r2SCAN predicts that Rb2Mg5B4N8 in #15 has a volume of 16 Å³ per atom.